Q: What does rev-vdW-DF2//r2SCAN+rVV10 give for CHF₃ on the AlN(0001) surface with 3/4 ML NH₂ and 1/4 ML NH₃ on the top Al atoms (1.00 intact molecules per nm²) (remark: not checked against measurements; the slab has an unscreened polarization field)?
A: The adsorption energy (negative if bound) is -0.21 eV.

Task: estimate the r2SCAN+rVV10 result for AlMe2(OiPr) adsorbed on TiN(111), with a full layer of NH in the places of the next N (1.08 intact molecules per nm²) (remark: not checked against measurements; an idealized termination; counts from the monomer, though the vapour can be largely dimers).
Answer: adsorption energy (negative if bound) -1.39 eV

Task: estimate the rev-vdW-DF2//r2SCAN+rVV10 result for NF₃ adsorbed on the clean p(2×2) Si₀.₅Ge₀.₅(100) surface with buckled dimers (0.82 intact molecules per nm²) (remark: the same calculation in r2SCAN+rVV10 missed its lab check; one random arrangement of the alloy; at best metastable, as a reacted form is lower in r2SCAN+rVV10).
Answer: adsorption energy (negative if bound) -0.16 eV

Task: estimate the r2SCAN+rVV10 result for MoO2Cl2 adsorbed on bare CoSi2(111), ending in a Si-Co-Si trilayer (coverage 0.91 per nm², intact) (remark: not checked against measurements; partly dissociated, with a bond stretched by over 18%).
Answer: adsorption energy (negative if bound) -3.44 eV

Q: What does r2SCAN+rVV10 give for N2H4 adsorbed on bare monoclinic ZrO2(-111) (coverage 0.75 per nm², intact)?
A: The adsorption energy (negative if bound) is -1.95 eV.

Task: estimate the vdW-DF2 result for SiH₂ on a (2×2)-O overlayer at fcc hollows on Ir(111), θ_O = 1/4 ML (0.98 intact molecules per nm²) (remark: not checked against measurements; at best metastable, as a reacted form is lower in r2SCAN+rVV10; a bond of the surface opens).
Answer: adsorption energy (negative if bound) -3.45 eV

Q: What does ωB97M-V//r2SCAN+rVV10 give for SiMeCl3 adsorbed on Si(100)-(2×1), with one OH and one H on each dimer, and every OH on the same side of the row (coverage 0.85 per nm², intact) (remark: not checked against measurements; the clean slab may have lower forms)?
A: The adsorption energy (negative if bound) is -0.47 eV.

Q: What does ωB97M-V//r2SCAN+rVV10 give for NF3 adsorbed on hydroxylated α-Al2O3(0001), with 15.3 bridging OH per nm² (coverage 0.73 per nm², intact) (remark: not checked against measurements)?
A: The adsorption energy (negative if bound) is -0.24 eV.

Task: estimate the rev-vdW-DF2 result for CH₃CH₂CH₃* on the N-terminated ε-TaN(101̄1) surface (remark: this method missed its lab check).
Answer: adsorption energy (negative if bound) -0.69 eV and formation energy (against CH4(g) and H2(g)) 0.65 eV

Q: What does optB88-vdW//rev-vdW-DF2 give for a RuF₃ adsorbate on Al-terminated RuAl(100) bearing 4.7 I atoms nm⁻² (lateral cell area: 1.07 nm²) (remark: the same calculation in rev-vdW-DF2 missed its lab check on clean surfaces)?
A: The adsorption energy (negative if bound) is -6.69 eV.

Task: estimate the r2SCAN+rVV10//rev-vdW-DF2 result for AlH3(N(CH3)3) adsorbed on Mo(110) precovered with 10.7 F per nm² (lateral cell area: 1.12 nm²) (remark: the same calculation in rev-vdW-DF2 missed its lab check on clean surfaces; the layer rearranges into a higher form than its reference, and a lower one may exist; an adsorbed state may be short-lived; it may split as it lands; the layer has a lower arrangement that the search missed).
Answer: adsorption energy (negative if bound) -3.54 eV and change in adsorption energy from the clean surface (positive if weaker) 0.41 eV

Q: What does rev-vdW-DF2//r2SCAN+rVV10 give for Ti(OiPr)4 adsorbed on hydroxylated monoclinic HfO2(-111), with 2.3 terminal OH and 2.3 bridging OH per nm² (0.57 intact molecules per nm²) (remark: not checked against measurements)?
A: The adsorption energy (negative if bound) is -2.66 eV.

Task: estimate the ωB97M-V//r2SCAN+rVV10 result for 2-dimethylaminoethanol adsorbed on α-cristobalite SiO2(101) with 4.9 single silanols per nm² (0.61 intact molecules per nm²) (remark: the same calculation in r2SCAN+rVV10 missed its lab check).
Answer: adsorption energy (negative if bound) -1.10 eV

Q: What does rev-vdW-DF2//r2SCAN+rVV10 give for NEt3 adsorbed on diamond(100)-(2×1), with one H on each dimer atom (coverage 0.99 per nm², intact) (remark: not checked against measurements)?
A: The adsorption energy (negative if bound) is -0.39 eV.

Q: What does r2SCAN+rVV10 give for MoOCl₄ on clean Rh(111) (1.01 intact molecules per nm²) (remark: this method missed its lab check; at best metastable, as a reacted form is lower in r2SCAN+rVV10)?
A: The adsorption energy (negative if bound) is -3.78 eV.

Q: What does RPBE//rev-vdW-DF2 give for Cl* on Si-terminated TaSi₂(101̄2) (* = surface-bound atom) (remark: the same calculation in rev-vdW-DF2 missed its lab check)?
A: The adsorption energy (negative if bound) is -3.11 eV and the formation energy (against HCl(g) and H2(g)) is -0.91 eV.

Task: estimate the RPBE//rev-vdW-DF2 result for atomic Br adsorbed on Si-terminated TiSi(210) (axes b < c < a) (remark: the same calculation in rev-vdW-DF2 missed its lab check).
Answer: adsorption energy (negative if bound) -2.78 eV and formation energy (against HBr(g) and H2(g)) -1.18 eV

Task: estimate the rev-vdW-DF2 result for AlH₂(CH₂CHCH₂)* on Al/Co-terminated CoAl(110) (remark: this method missed its lab check; some starts fell apart, so it may be short-lived).
Answer: adsorption energy (negative if bound) -3.58 eV and formation energy (against Al(s), CH4(g) and H2(g)) 0.52 eV

Q: What does HSE06-D3//r2SCAN+rVV10 give for AlCl3 adsorbed on a free monolayer of WS2 (coverage 0.72 per nm², intact) (remark: not checked against measurements; counts from the monomer, though the vapour can be largely dimers)?
A: The adsorption energy (negative if bound) is -1.09 eV.

Task: estimate the RPBE//rev-vdW-DF2 result for MoI₃ on Si-terminated tetragonal MoSi₂(112) (remark: the same calculation in rev-vdW-DF2 missed its lab check).
Answer: adsorption energy (negative if bound) -3.98 eV and formation energy (against Mo(s), HI(g) and H2(g)) -3.63 eV

Q: What does rev-vdW-DF2 give for HN(CH₃)₂ adsorbed on the Mo/N-terminated (001) surface of β-Mo₂N (remark: this method missed its lab check)?
A: The adsorption energy (negative if bound) is -1.51 eV and the formation energy (against CH4(g), NH3(g) and H2(g)) is 0.38 eV.

Q: What does ωB97M-V//r2SCAN+rVV10 give for SiMe3Cl adsorbed on bare rutile TiO2(110) (0.87 intact molecules per nm²) (remark: not checked against measurements; depends on the slab's thickness; at best metastable, as a reacted form is lower in r2SCAN+rVV10)?
A: The adsorption energy (negative if bound) is -1.00 eV.

Task: estimate the rev-vdW-DF2//r2SCAN+rVV10 result for RuCp2 adsorbed on amorphous InGaZnO4 with 6.9 OH per nm² (0.86 intact molecules per nm²) (remark: not checked against measurements; one small patch, and a learned potential made the glass; the surface is metastable, as it has a lower form).
Answer: adsorption energy (negative if bound) -0.82 eV

Q: What does rev-vdW-DF2 give for Hf(NMe2)4 adsorbed on Ru(0001), with a full layer of H in fcc hollows (coverage 0.99 per nm², intact) (remark: not checked against measurements; partly dissociated, with a bond stretched by over 18%; a bond of the surface opens)?
A: The adsorption energy (negative if bound) is -1.32 eV.